Simulation summary

the reaction HF* → F* + H* on Si-terminated C49-TiSi2(021) (axes a < c < b) | RPBE//rev-vdW-DF2 (remark: not checked against measurements) | reaction energy (each species adsorbed separately) -1.22 eV
surface reaction HCOOH(ads) → COOH(ads) + H(ads) on Ru(0001) precovered with 1.9 ethylcyclopentadienyl groups per nm², periodic surface cell of 1.59 square nanometres | optB88-vdW//rev-vdW-DF2 (remark: not checked against measurements) | reaction energy (each species adsorbed separately) -0.69 eV
amorphous SiO2 with a methylated surface, used as a model of SiOCH, having 2.8 Si-CH3 and 1.4 OH per square nanometer, reaction C-H* + RuO4 → C-(RuO4·H)* at a full inhibitor layer of butyltrihydroxysilane (bound by Si(nBu)(OH)3 → SiC4H11O3* + H*; 2.8 per nm²), 1.45 nm² periodic slab model | r²SCAN+rVV10 (remark: not checked against measurements; one patch of a glass that a learned potential made; the slab may have a lower form) | reaction energy (from the separated reactants to the adsorbed products) -0.85 eV
decomposition of adsorbed SiCl2OCH(CH2N(CH3)2)(CH3) to adsorbed dmap and SiCl2 on Ni-terminated δ-phase Ni2Si(100) (lattice parameters b < a < c), dmap: 1-dimethylamino-2-propoxide | r²SCAN+rVV10//rev-vdW-DF2 (remark: not checked against measurements) | reaction energy (each species adsorbed separately) 0.35 eV
reaction cyclo[C(CH2CH3)(SiH3)CHCHCHCH]* → cyclo[C(CH2CH3)(SiH2)CHCHCHCH]* + H* on Si-terminated NiSi2(111) | optB88-vdW//rev-vdW-DF2 (remark: not checked against measurements) | reaction energy (each species adsorbed separately) -0.69 eV
borophosphosilicate glass with three B and two P to 14 Si (modelled as Si28B6P4O75), reaction B-O + HF → B-F + H-O of one molecule with one B-O bond, at one 1.35 Å bond picked for a low transition state, with the attacked B bonded to 3 O, and the leaving O to 1 B and 1 Si at an angle of 155° to the bond | rev-vdW-DF2 on r²SCAN+rVV10 geometries (remark: the same calculation in r2SCAN+rVV10 missed its lab check on reaction energies; the glass is a bond-switching model; other bonds change too; the molecule splits at another bond first) | reaction energy (from the free gas and the empty glass, negative if favourable) -0.65 eV
reaction Co(acac)3* + H* → Co(acac)2* + Hacac* on Co/Si-terminated CoSi(100), Hacac: acetylacetone (enol), acac: acetylacetonate | r²SCAN+rVV10//rev-vdW-DF2 (remark: this method puts whole depositions too far uphill; the slab's lower magnetic state isn't used) | reaction energy (each species adsorbed separately) -1.13 eV
SiClF(ads) → SiF(ads) + Cl(ads) on NiSi(111) with mixed Ni/Si termination | RPBE//rev-vdW-DF2 (remark: not checked against measurements) | reaction energy (each species adsorbed separately) -0.69 eV
SiIN(C(CH3)(NCH3))(CH3)_ad → Me-amd_ad + SiI_ad at the (011) surface of IrSi (Si-terminated, axis convention b < a < c), Me-amd: N,N'-dimethylacetamidinate | RPBE//rev-vdW-DF2 (remark: not checked against measurements; an adsorbate has partly split) | reaction energy (each species adsorbed separately) 0.30 eV
NH2/NH-terminated amorphous Si3N4 (4.3 NH2/nm², 4.3 NH/nm²), reaction [C2H3O2]* + HfCpCl3 → Cl* + [C2H3O2]Hf(C5H5)Cl2 (HfCpCl3 = trichloro(cyclopentadienyl)hafnium) at a full inhibitor layer of acetic acid (bound by AcOH + NH2* → C2H3O2* + NH3; 4.3 per nm²), 1.16 nm² periodic slab model | optB88-vdW//r²SCAN+rVV10 (remark: not checked against measurements; its edge-sharing tetrahedra may be unusually reactive; one patch of a glass that a learned potential made; the slab has a lower form) | reaction energy (from the separated reactants to the separated products) 0.29 eV
the reaction SiH2I* → SiH2* + I* on Si-terminated PtSi(011) (axes b < a < c) | rev-vdW-DF2 (remark: not checked against measurements) | reaction energy (each species adsorbed separately) -0.34 eV
amorphous HfO2 with 6.7 OH/nm², reaction [C4H9S]* + MoCl5 → Cl* + [C4H9S]MoCl4 at a full inhibitor layer of butanethiol (bound by BuSH + OH* → C4H9S* + H2O; 3.3 per nm²), 1.19 nm² periodic slab model | HSE06-D3(BJ)//r²SCAN+rVV10 (remark: not checked against measurements; in the adsorbed product the ligand only bridges to the surface; one patch of a glass that a learned potential made) | reaction energy (from the separated reactants to the adsorbed products) -1.85 eV
Mo(PF2)2(PF3)3* → Mo(PF2)(PF3)3* + PF2* on Mo(110) | rev-vdW-DF2 (remark: this method puts whole depositions too far uphill; a bond is so stretched that an adsorbate may be little more than its pieces) | reaction energy (each species adsorbed separately) -0.10 eV
dissociation of adsorbed CH2CHC into CHCHC* and H* on Al-terminated RuAl(100) | optB88-vdW//rev-vdW-DF2 (remark: not checked against measurements) | reaction energy (each species adsorbed separately) 0.29 eV
the reaction HCO* → CH* + O* on Al/Rh-terminated RhAl(110) | optB88-vdW//rev-vdW-DF2 (remark: not checked against measurements) | reaction energy (each species adsorbed separately) -0.29 eV
bare silicon (001) wafer surface, 2×1 reconstructed, reaction BH3(g) → BH2* + H* (dissociative adsorption; BH2 goes to the C atom and H to the Si atom) at the two atoms of one dimer (bare Si and bare C), 2.36 nm² simulation cell | r²SCAN+rVV10 (remark: not checked against measurements) | reaction energy (from the separated reactants to the product) -2.59 eV
cyclo[CH2CHCHCHCHCHCHCH](ads) + O(ads) → cyclo[CCHCH2CHCHCHCHCH](ads) + OH(ads) on Cu(111) | r²SCAN+rVV10//rev-vdW-DF2 (remark: not checked against measurements) | reaction energy (each species adsorbed separately) 0.23 eV
decomposition of adsorbed Mo(HF)NF2 to adsorbed MoNF2 and HF over the Mo/N-terminated (001) surface of β-Mo2N | r²SCAN+rVV10//rev-vdW-DF2 (remark: this method puts whole depositions too far uphill) | reaction energy (each species adsorbed separately) 0.16 eV
reaction IrCp(CO)* → Ir(Cp)* + CO* on Al/Ir-terminated IrAl(110) | rev-vdW-DF2 (remark: this method puts whole depositions too far uphill) | reaction energy (each species adsorbed separately) -0.34 eV
the reaction CoH(PF3)2* → CoH(PF3)* + PF3* on Al/Co-terminated CoAl(110) | r²SCAN+rVV10//rev-vdW-DF2 (remark: this method puts whole depositions too far uphill; a ligand is bound by another atom than usual; the energy of spin polarization is rev-vdW-DF2's; the program warned about an electronic state; the slab's lower magnetic state isn't used) | reaction energy (each species adsorbed separately) -0.73 eV
adsorbed-state dissociation Ni(CH3CH(CH3)NCHCHNC(CH3)CH3)* → Ni* + CH3CH(CH3)NCHCHNC(CH3)CH3* on NiAl(110) terminated by both Al and Ni | RPBE//rev-vdW-DF2 (remark: this method puts whole depositions too far uphill) | reaction energy (each species adsorbed separately) 0.66 eV
COOH* → COH* + O* on Ir(211) | optB88-vdW//rev-vdW-DF2 (remark: not checked against measurements) | reaction energy (each species adsorbed separately) -0.12 eV
bare germanium (001) wafer surface, 2×1 reconstructed, reaction SiH2(g) → SiH2* (addition to dangling bonds; the Si atom bridges the two sites) at the two atoms of one dimer (bare Ge and bare Ge), 2.56 nm² simulation cell | HSE06-D3(BJ)//r²SCAN+rVV10 (remark: not checked against measurements; a structure isn't fully relaxed) | reaction energy (from the separated reactants to the product) -3.10 eV
CaF2(111), ligand transfer F* + Al(CH3)3 → CH3* + AlF(CH3)2, which hands CH3 to a top Ca atom (originally bonded to 7 F), in-plane supercell area: 1.52 nm2 | ωB97M-V//r²SCAN+rVV10 (remark: not checked against measurements; the ligand ends on another atom) | reaction energy (from the separated reactants to the separated products) 1.06 eV